crystal, case, theory, remark, result
VCoSi on O-terminated diamond(111), -, r2SCAN with HSE06 band edges, this method failed its lab check, electron injection barrier 2.59 eV; hole injection barrier 2.70 eV
Be0.6Ga0.4O1.2/4H-SiC insulator-semiconductor interface, -, r2SCAN with hybrid band edges, a learned potential made the glass; this method failed a lab check: barrier for electrons, conduction band offset (insulator relative to the semiconductor) 0.323 eV
H as an interstitial at the interface of C49-TiSi2(010) on Si(001), 1.69×10¹⁴ per cm², hybrid DFT (HSE06), another sort of site lies lower; an idealized interface; the same calculation in r2SCAN failed its lab check, n-type Schottky barrier ΦBn 0.58 eV; p-type Schottky barrier height 0.57 eV
Ni2In3 contact to aluminum arsenide (001), -, r2SCAN with HSE06 band edges, this method failed its lab check, electron injection barrier 0.98 eV; hole injection barrier 1.02 eV
cubic actinium dihydride (111) contact on silica(110) [I-42d], -, r2SCAN+rVV10 with HSE06 band edges, this method failed a lab check: a barrier's change between two metals on one substrate, electron injection barrier 2.29 eV; hole injection barrier 5.54 eV
ZrNi2Ga contact to aluminum phosphide (001), -, r2SCAN with HSE06 band edges, this method failed its lab check, electron injection barrier 0.53 eV; hole injection barrier 1.73 eV
ML tungsten diselenide/platinum ditelluride interface, -, r2SCAN+rVV10 with HSE06 band edges, "this method failed a lab check: a barrier's change between two contacts, against spectra", electron injection barrier 0.878 eV; hole injection barrier 0.871 eV
Ni2Ge on BeTe(110), -, r2SCAN with HSE06 band edges, this method failed a lab check: a barrier's change between two contacts on one III–V crystal; this method failed a lab check: a barrier's change between two nitrides or other such compounds on Si or Ge, electron injection barrier 1.84 eV; hole injection barrier 0.57 eV